First-principles data

Calculations on rhombohedral BaSr4O5 (R-3m) with G0W0@r2SCAN yield a calculated minimum direct gap minus fundamental gap from G0W0, excluding exciton binding of 0.06 eV.

With G0W0@r2SCAN, we obtain for monoclinic Hf3SnO8 (P2) a calculated minimum direct gap minus fundamental gap from G0W0, excluding exciton binding of 0.13 eV.

Calculations on CaGe2O5 (Pbam) with G0W0@r2SCAN yield a calculated minimum direct gap minus fundamental gap from G0W0, excluding exciton binding of 0.00 eV.

Calculations on orthorhombic CsLuCdTe3 (Cmcm) with G0W0@r2SCAN yield a calculated minimum direct gap minus fundamental gap from G0W0, excluding exciton binding of 0.05 eV.

Calculations on Zn2GeS4 (I-42m) with G0W0@r2SCAN yield a calculated minimum direct gap minus fundamental gap from G0W0, excluding exciton binding of 0.00 eV.

With G0W0@r2SCAN, we obtain for InSiTe3 (P-31m) a calculated minimum direct gap minus fundamental gap from G0W0, excluding exciton binding of 0.27 eV.

Calculations on Y2MgZrO6 (P21/c) with G0W0@r2SCAN yield a calculated minimum direct gap minus fundamental gap from G0W0, excluding exciton binding of 0.28 eV.

With G0W0@r2SCAN, we obtain for ZnBeTe2 (P-4m2) a calculated minimum direct gap minus fundamental gap from G0W0, excluding exciton binding of 0.26 eV.

Calculations on tetragonal GaOF (P4_12_12) with G0W0@r2SCAN yield a calculated minimum direct gap minus fundamental gap from G0W0, excluding exciton binding of 0.00 eV.

Calculations on monoclinic Ga2Si2O7 (C2/c) with G0W0@r2SCAN yield a calculated minimum direct gap minus fundamental gap from G0W0, excluding exciton binding of 0.00 eV.

Calculations on cubic BaSrMgWO6 (F-43m) with G0W0@r2SCAN yield a calculated minimum direct gap minus fundamental gap from G0W0, excluding exciton binding of 0.07 eV.

With G0W0@r2SCAN, we obtain for tetragonal AgAlGeSe4 (I-4) a calculated minimum direct gap minus fundamental gap from G0W0, excluding exciton binding of 0.16 eV.